First-principles data

Within r2SCAN, Cu4BeZnGe2Se6Te2 (Pm) (-0.8% biaxial strain in the (001) plane) is found to have a cell volume per atom of 22 Å^3/atom.
Within PBEsol, HfWMn₄ (F4̄3m, cubic) (in the TiWMn₄ lattice) is found to have a density of states N(E) averaged over approximately E_F ± 0.2 eV of 1.496 states/eV per atom.
Sr₂HfTiO₆ (P4/mmm, tetragonal) was studied in r2SCAN+D3(BJ)-ATM, where its cell volume per atom equals 13 Å^3/atom.
MnCo₂ (Fd3̄m, cubic) was studied in PET-OMat-S (machine-learned potential), where its minimum optical phonon frequency ω_min at the Γ point (imaginary modes negative) equals 143.6 cm-1.
Within PBEsol, Mn₃WO₆ (R3̄, rhombohedral) (remark: not the ground state) is found to have an enthalpy of formation of -1.6 eV per atom.
Within HSE06+D3(BJ), C₁₀H₅FN₂ (P1̄, triclinic) (remark: without LO-TO splitting) is found to have a maximum zone-center phonon frequency (no LO-TO splitting) of 3253 cm-1.
Within PET-OMat-S (machine-learned potential), Co2MnPd (P4/nmm) is found to have a minimum optical phonon frequency ω_min at the Γ point (imaginary modes negative) of 88.10 cm-1.
Within PBEsol, In₃AlNP₃ (Amm2, orthorhombic) is found to have a Debye temperature from elastic wave velocities of 318.4 K.